First-principles data

ordered EuRh2As0.5P1.5 (Amm2, No. 38) by DFT (PBEsol) → bulk elastic modulus 144 GPa
CrCu3 (Pm-3m) by rVV10 (remark: not the ground state) → bulk elastic modulus 124 GPa
MgYLu2O (P4/mmm, No. 123) by MACE-MPA-0 (machine-learned potential) → bulk elastic modulus 81 GPa
ordered CdSnAs0.5Sb1.5 (C2, No. 5) by SevenNet-l3i5 (machine-learned potential) → bulk elastic modulus 40 GPa